Q: What does ωB97X-D3(BJ) give for the gas-phase oxidative addition Ir(EtCp) + GeH4 → IrH(EtCp)(GeH3)?
A: The atomic charge of Ir in the first reactant from Hirshfeld population analysis is 0.04 e, the separation between the Ge and H atoms of the second reactant's reacting bond is 1.53 Å, the Ge-H Mayer BO (reacting bond, reactant 2) is 0.96 and the q(Ge) (Hirshfeld, second reactant) is 0.24 e.

Q: What does HISS give for O on C's site with added H near the interface of nitrided SiO2 on the polar faces of 4H-SiC (depth 6.8 Å into 4H-SiC measured from interface 1, the (0001) Si face of 4H-SiC facing nitrided SiO₂) (remark: one site in one model; one charge is only metastable; the passivant doesn't stay bonded at the defect; the same calculation in HSE06 missed its lab check)?
A: The E_t − E_v (+2/+1), 4H-SiC is -0.75 eV.

Q: What does PBEsol on HSE06 geometries give for interstitial platinum (Ptᵢ) in GaN (charge +3, spin 1/2, about C1 symmetry, nucleus: Ga with 4 N at 1.93 to 1.98 Å, 4.32 Å from the atom with the most spin) (remark: this charge is never the stable one)?
A: The ⁶⁹Ga quadrupolar coupling constant C_Q is 21.5 MHz and the local spin population from Voronoi analysis is 0.029 electrons.

Task: estimate the r²SCAN result for the oxygen-selenium pair (OS–SeS) in 2H-MoS₂ (2H polytype, at the measured lattice, charge 0, C1 symmetry, local vibrational mode: the highest of 4).
Answer: ν_harm 555 1/cm and ¹⁸O-labelled mode wavenumber in the harmonic approximation (label replacing the ¹⁶O of the defect) 529 1/cm

Task: estimate the r2SCAN (VASP) result for Pb on Au's site at the coherent twin boundary on (111) in Au (No. 225) (ΔE = E(site) − E(bulk site)) (remark: not checked against measurements).
Answer: E_site at d = 0.0 Å from the fault center (hexagonal layer) -0.062 eV, E_seg (cubic stacking, 2.4 Å from the fault midplane) -0.036 eV and E_seg (cubic stacking, 4.8 Å from the fault midplane) -0.003 eV

Task: estimate the rev-vdW-DF2 result for Ge in place of one Ti atom 5.1 Å below the Si/Ti-terminated TiSi(210) surface (axes b < c < a).
Answer: vertical position of Ge above the clean surface's outermost atoms -5.27 Å, displacement Δr of Ge from its nominal lattice site 0.34 Å, minimum Ge–Si interatomic distance 2.41 Å, q_Bader(Ge) -0.08 e and max. host atom displacement 0.18 Å

Task: estimate the r²SCAN result for silver at a substitutional site (AgC) in diamond (C) (total spin moment of 2 μB in the +1 charge state and 3 μB in the 0 charge state) (remark: the spin is unsure; this method missed its lab check).
Answer: (+/0) defect level above the top of the valence band 1.08 eV and (+/0) defect level below the bottom of the conduction band 3.28 eV

Task: estimate the transition-state theory on RPBE//r2SCAN+rVV10 result for the reaction C2H5* → H* + C2H4(g) (β-hydride elimination; the group's β H atom goes to a surface Sb atom that is three or more bonds from its site) at two bonded surface atoms (In-C2H5 and bare Sb) on otherwise uncovered (110) surface of InSb (surface supercell of 1.80 nm²) (remark: not checked against measurements; the products lie above the transition state; this method's largest rise lies between other states).
Answer: log10[k(300 °C)/s⁻¹], starting from the first state of the path -1.1, log10[k(400 °C)/s⁻¹], starting from the first state of the path 1.0 and log10[k(500 °C)/s⁻¹], starting from the first state of the path 2.5

Task: estimate the PBEsol on HSE06 geometries result for Ge on Y's site in cubic Y2O3 (Ia-3) (charge 0, spin 1/2, on the Y site with 6 O at a mean 2.28 Å, about C3 symmetry, nucleus: O with 1 Ge at 1.89 Å and 3 Y at 2.35 to 2.46 Å, 1.89 Å from the atom with the most spin, mean of 3 alike) (remark: this charge is never the stable one).
Answer: isotropic hyperfine interaction with the oxygen-17 nucleus -49.0 MHz, ¹⁷O dipolar hyperfine coupling T (A∥ = a_iso + 2T) -12.6 MHz, C_Q(¹⁷O) -4.64 MHz and local spin population from Voronoi analysis 0.086 electrons

Task: estimate the ωB97M-V/SMD//B3LYP-D4 result for the OH⁻ + N(CH₃)₄⁺ cleavage of SiF₃-H at its Si-H bond in water (associative route in 1 M pre-associated etchant with 3 extra explicit solvent waters) (remark: this method missed its lab check; no saddle was found, so a constrained structure stands in for it).
Answer: electronic energy of the first saddle point (Si–O bond formation) measured from the separated reactants -21.5 kJ mol⁻¹

Q: What does transition-state theory with Eckart tunneling on CCSD(T)//ωB97X-D3(BJ) give for the gas-phase ligand exchange SiH2I2 + SiCl(CH3)3 → SiHClI2 + SiH(CH3)3 (remark: not checked against measurements; its basis overbinds saddles with such heavy atoms, so the barrier is probably too low)?
A: The base-10 logarithm of the limiting high-pressure rate constant k_∞ in cm³ molecule⁻¹ s⁻¹ at 100 °C is -40.8, the base-10 logarithm of the limiting high-pressure rate constant k_∞ in cm³ molecule⁻¹ s⁻¹ at 200 °C is -35.4, the base-10 logarithm of the limiting high-pressure rate constant k_∞ in cm³ molecule⁻¹ s⁻¹ at 300 °C is -31.9 and the base-10 logarithm of the limiting high-pressure rate constant k_∞ in cm³ molecule⁻¹ s⁻¹ at 400 °C is -29.4.

Q: What does ωB97M-V//r2SCAN+rVV10 with a CCSD(T) cluster correction give for the reaction S-H* + ZnEt2 → S-ZnEt* + C2H6 (first ligand exchange) on mixed SH- and H-terminated Ge(100)-(2×1), one of each on every dimer, SH all on one side of the dimer row (surface supercell of 1.28 nm²) (remark: not checked against measurements)?
A: The ΔE_ads before reaction (negative if bound) is -0.69 eV, the energy of the separated products relative to the separated reactants is -1.74 eV, the energy change from separated reactants to products still adsorbed on the surface is -2.01 eV and the energy of desorption of the gaseous product is 0.27 eV.

Q: What does r2SCAN+rVV10 give for (Mg, W) co-doped monoclinic HfO₂ (P21/c) with 6.25% Mg and 6.25% W on the cation sites (no applied stress, one SQS realization with cell contents Hf₂₈Mg₂W₂O₆₄)?
A: The effective coordination of Mg atoms is 5.6, the mean bond distance of Mg to its bonded neighbours is 2.107 Å, the effective coordination of Hf atoms is 6.6, the mean bond distance of Hf to its bonded neighbours is 2.120 Å, the effective coordination of W atoms is 6.4 and the mean bond distance of W to its bonded neighbours is 1.971 Å.

Q: What does harmonic transition-state theory on optB88-vdW//rev-vdW-DF2 give for the elementary step Si₂H₆* → SiH₃SiH₂* + H* on the Si termination of tetragonal WSi₂(112) at 16.9 nm⁻² F precoverage (A = 1.24 nm²) (remark: the same calculation in rev-vdW-DF2 missed its lab check on clean surfaces' barriers; the layer has a lower arrangement that the search missed; the surface itself rearranges; counts from the reactant's rearranged layer; the top may be too high, as its layer is in a higher form than the reactant's; may include a further rebuilding of the surface)?
A: The log10 of the reactive sticking coefficient at 300 °C, neglecting site blocking by the layer is -13.8.

Q: What does r2SCAN+rVV10 give for HfO₂:(Y,Ta) in the polar Pca2₁ phase, on 6.25% and 6.25% of cation sites respectively (ε_xx = ε_yy = +2% referred to the polar phase's (001) plane, this phase's own lowest-energy orientation, one SQS realization, Hf₂₈Y₂Ta₂O₆₄)?
A: The Q_Bader(Y), mean is 2.25 e, the Q_Bader(Hf), mean is 2.73 e, the Q_Bader(Ta), mean is 3.04 e and the Q_Bader(O), mean is -1.36 e.

Task: estimate the r2SCAN-D4/SMD//B3LYP-D4 result for the aqueous cleavage of the Si-N bond of SiF3-N(CH3)SiH3 (a cluster model of SiCN) by acid hydrolysis with H3O⁺ (3 further explicit waters, etchant at 1 mol/L, associative path) (remark: this method missed its lab check; no saddle was found, so a constrained structure stands in for it).
Answer: ΔG_TS1 relative to the sum of the isolated reactants (Si–O bond making, T = 25 °C) 56.7 kJ mol⁻¹ and ΔG_TS4 relative to the sum of the isolated reactants (Si-N scission, T = 25 °C) 17.5 kJ mol⁻¹

Task: estimate the r2SCAN+rVV10 result for the reaction O-Ni(C5H5)* + H2O + H2O → O-Ni(OH)* + CpH + H2O (co-reactant's ligand exchange; following O-H* + NiCp2 → O-Ni(C5H5)* + CpH; the grafted Ni is bonded to one O of the surface) on silanol-terminated SiO₂(101) in the α-cristobalite structure, α_OH = 4.9 OH/nm² (single silanols only) (surface supercell of 1.63 nm²) (remark: not checked against measurements).
Answer: joint adsorption energy of the two molecules in the pre-reaction state, bound if negative -1.77 eV, energy of the separated products relative to the separated reactants 0.79 eV, energy of reaction from isolated reactants to isolated products, at the best site identified 0.71 eV, energy change from separated reactants to products still adsorbed on the surface -0.66 eV and desorption energy E_des of both volatile products 1.45 eV

Q: What does r²SCAN give for a Zn atom (bonded to 4 O; 2.38 Å from the defect) at an O vacancy (charge +2; the missing O was bonded to 4 Zn; nearest metals Zn at 2.2 Å, Zn at 2.4 Å, Zn at 2.5 Å, Zn at 2.8 Å and Zn at 3.5 Å) in amorphous In-Zn-O with In:Zn = 1:3 (remark: not checked against measurements; a learned potential made the glass; without the cell's charged background, about 0.2 eV higher per unit of positive charge; with the core hole its sign may differ)?
A: The initial-state ΔBE(Zn 1s) vs. the Zn mean in the defect-free film is 0.27 eV and the change in the atom's initial-state Zn 1s binding energy on introducing the defect is 0.58 eV.

Q: What does r2SCAN on r2SCAN+rVV10 geometries give for intact adsorbed Hf(OtBu)4 on hydroxylated α-Al2O3(0001), with 15.3 bridging OH per nm² (coverage 0.73 per nm²)?
A: The adsorbate-induced vacuum level shift relative to the adsorbate-free surface is -0.09 eV.

Task: estimate the PBEsol on HSE06 geometries result for the tantalum-yttrium pair (TaZr–YZr) in m-O₂Zr (charge -1, spin 1/2, about C1 symmetry, nucleus: Zr with 7 O at 2.07 to 2.26 Å, 3.46 Å from the atom with the most spin) (remark: hardly checked against measurements for such a metal; the isotropic part is numerically unsure by about 3 MHz; the isotropic part lacks core polarization).
Answer: isotropic component of the ⁹¹Zr hyperfine tensor -7.04 MHz

Task: estimate the r2SCAN-D4//ωB97X-D3(BJ) result for the gas-phase dissociative electron attachment e⁻ + BCl2(NiPr2) → BCl(NiPr2)⁻ + Cl (remark: not checked against measurements).
Answer: thermochemical threshold at 0 K 4.59 eV

Q: What does r2SCAN on HSE06 geometries give for the oxygen-hydrogen pair (O_N–Hᵢ) in h-BN (No. 194) (at the measured lattice, charge +1, spin 1/2, about Cs symmetry, nucleus: N with 3 B at 1.44 to 1.46 Å, 2.16 Å from the atom with the most spin, mean of 2 alike) (remark: in a test radical the isotropic part was over 25% off the all-electron value)?
A: The isotropic part of the nitrogen-14 hyperfine tensor is 15.6 MHz and the ¹⁴N dipolar HFCC A_dip (A∥ = A_iso + 2A_dip) is 7.80 MHz.

Task: estimate the HISS + transition-state theory with a kT/h prefactor result for a regular Si-O bond near the interface of Si₄O₅N₂ on Si(001) (1.4 Å into the amorphous Si4O5N2 from interface 1, total charge 0, reaction: among the atoms of Si-O + H2, a step that breaks H-H and forms Si-H and O-H) (remark: one path at one site in one model; a more direct path may be much lower; not checked against measurements).
Answer: log10 k_f (k_f in s⁻¹, ZPE-corrected) at 125 °C -24.8 and log10 k_f (k_f in s⁻¹, ZPE-corrected) at 400 °C -9.1

Q: What does RPBE//rev-vdW-DF2 give for the dissociation of adsorbed SiFI₂ into adsorbed SiI₂ and adsorbed F on the Si-terminated (021) surface of ZrSi₂ (c < a < b setting)?
A: The activation energy from the adsorbed reactant is 0.86 eV.

Q: What does transition-state theory on r2SCAN+rVV10 give for the reaction Si-O + CH3OH → Si-OCH3 + H-O of one molecule with one Si-O bond in P-doped silica glass (PSG, atomic P/Si = 1/8, Si₃₂P₄O₇₄ supercell) (one bond chosen as representative, 1.61 Å long, coordination 4 O at the attacked Si and 2 Si at the leaving O, angle at that O 132°) (remark: not checked against measurements; the glass is a bond-switching model; no tunnelling or back reaction)?
A: The log10 of the frequency factor in s⁻¹ at 900 °C, zero-point term included is 11.5.

Task: estimate the r2SCAN+rVV10 result for one triplet O2 molecule in a-SiOₓ (x = 1.5, Si₄₄O₆₆ model) (lowest-energy interstitial site of one cell, centre 3.03 Å from the nearest pristine host atom, shortest nonbonded contact O···O 3.10 Å, static configuration) (remark: the glass is a bond-switching model; the search can miss sites where the gas takes an electron or reacts).
Answer: highest harmonic eigenfrequency of the guest with the glass immobilised 1640 1/cm, guest harm. vib. freq. (2nd highest, glass fixed) 100 1/cm, 3rd highest guest harmonic frequency in the frozen-host approximation 80 1/cm, 4th highest harmonic eigenfrequency of the guest with the glass immobilised 70 1/cm and 5th highest harmonic eigenfrequency of the guest with the glass immobilised 60 1/cm

Q: What does r2SCAN+rVV10 give for an SnS-type monolayer of PbGeSSe (Ge and S above, Pb and Se below) (uniform polarization reversal at fixed lattice, s is the path length over all atoms) (remark: not checked against measurements)?
A: The energy difference ΔE from the initial state, evaluated at s = 0.17 Å is 32.5 meV per 4-atom cell, the energy difference ΔE from the initial state, evaluated at s = 0.32 Å is 109.7 meV per 4-atom cell, the energy difference ΔE from the initial state, evaluated at s = 0.48 Å is 209.1 meV per 4-atom cell, the energy difference ΔE from the initial state, evaluated at s = 0.62 Å is 288.5 meV per 4-atom cell, the energy difference ΔE from the initial state, evaluated at s = 0.77 Å is 338.9 meV per 4-atom cell and the energy difference ΔE from the initial state, evaluated at s = 0.98 Å is 261.6 meV per 4-atom cell.

Q: What does r2SCAN+rVV10 give for a free-standing (100) film of 6 cation layers cut from cubic (Fm-3m) HfO2 (with 2 H2O taken up on each face per 25 Å² cell) (remark: not checked against measurements; the film left that phase as it relaxed, and what it became depends on the search; sensitive to the arrangement of H)?
A: The mean bond length of H₂O with 1 nearest-neighbour cation at the face of lower vacuum energy is 2.35 Å and the average Bader charge of H₂O bonded to 1 cation on the surface with the lower vacuum level is 0.01 e.

Task: estimate the PBEsol on rescaled r2SCAN geometries result for cleavage through a sheet of Si on Ru sites in the (110) plane of AlRu (No. 221) (Si coverage 1.99 nm⁻², i.e. 1 per 4 surface primitive cells, neutral supercell, 2.11 Å interplanar spacing at the cut, both fracture faces terminated by Ru and Al) (remark: not checked against measurements; may be of another magnetic state).
Answer: E_seg per Si atom (bulk → relaxed cleavage surface, negative values weaken cohesion) -1.48 eV, relaxed (W_sep − W_sep,pure)/W_sep,pure -9.3 % and relaxed W_sep (total for the two surfaces) 4.59 J/m2

Q: What does r2SCAN ΔSCF on r2SCAN+rVV10 geometries give for a C atom (bonded to H and 2 C; one of 5 alike) of intact adsorbed aniline on Cl:Si₀.₅Ge₀.₅(100)-(2×1) with both atoms of every dimer singly Cl-terminated (coverage = 0.82/nm2) (remark: not checked against measurements; one random arrangement of the alloy)?
A: The carbon 1s core-level binding-energy shift relative to C bonded to H and 2 C in gaseous aniline, a mean over 5 such atoms is 0.41 eV, the initial-state part of the C 1s shift (relative to C bonded to H and 2 C in gaseous aniline, a mean over 5 such atoms) is 1.62 eV and the final-state (screening) part of the C 1s shift (relative to C bonded to H and 2 C in gaseous aniline, a mean over 5 such atoms) is -1.21 eV.

Q: What does r2SCAN+rVV10 + harmonic transition-state theory on rescaled rev-vdW-DF2 geometries and vibrations give for O diffusion toward the bulk at the Ru(10-10) surface (initial state: most stable subsurface site down to 2.15 Å, final state: most stable site 2.15–4.3 Å deep, moving atom: the most weakly adsorbed of 7 O per cell (10.1 nm⁻²), others remain adsorbed) (remark: not checked against measurements; the saddle leads to a state with another adatom moved)?
A: The log₁₀ k (T = 200 °C, k in s⁻¹) is -9.4, the log₁₀ k (T = 300 °C, k in s⁻¹) is -5.4 and the log₁₀ k (T = 400 °C, k in s⁻¹) is -2.7.

Q: What does PBEsol on HSE06 geometries give for a tungsten-on-titanium substitution (WTi) in rutile O₂Ti (charge 0, spin 1, about Cs symmetry, nucleus: O with 2 Ti at 1.95 to 2.00 Å and 1 W at 1.99 Å, 4.6 Å from the atom with the most spin, mean of 2 alike)?
A: The isotropic hyperfine interaction with the oxygen-17 nucleus is 1.24 MHz, the ¹⁷O dipolar hyperfine coupling T (A∥ = a_iso + 2T) is -2.29 MHz and the local spin population from Voronoi analysis is 0.035 electrons.